DFT results

With SevenNet-l3i5 (machine-learned potential), we obtain for antipolar orthorhombic ZrO2 an energy relative to the fluorite structure of -60.91 meV/atom.
With DFT-PBE, we obtain for anatase HfO2 an energy relative to the fluorite structure of -87.22 meV/atom.